Simulation summary

formula, system, method, remark, result
GaAlAs2 (P-4m2) with Mg on 3.12% of the Al sites (3.4×10²⁰ cm⁻³), "ordered alloy, periodic array of neutral dopants, at the undoped r2SCAN lattice, no spin-orbit coupling", TASK on r²SCAN geometries, not checked against measurements, shift of the valence band edge on doping (aligned at the host's cores) 0.057 eV; spectral weight kept by the valence band edge 94 %; share of the valence band edge on Mg 0.4 %; shift of the conduction band edge on doping (aligned at the host's cores) 0.028 eV; spectral weight kept by the conduction band edge 99 %; share of the conduction band edge on Mg 0.0 %
"anatase TiO2:Si (I41/amd) with Si_Ti on 3.12% of Ti sites, 9.1×10²⁰ cm⁻³", "periodic array of neutral dopants, at the undoped r2SCAN lattice, no spin-orbit coupling", TASK on r²SCAN geometries, not checked against measurements, shift of the valence band edge on doping (aligned at the host's cores) 0.025 eV; spectral weight kept by the valence band edge 97 %; share of the valence band edge on Si 0.0 %; shift of the conduction band edge on doping (aligned at the host's cores) 0.046 eV; spectral weight kept by the conduction band edge 95 %; share of the conduction band edge on Si 0.0 %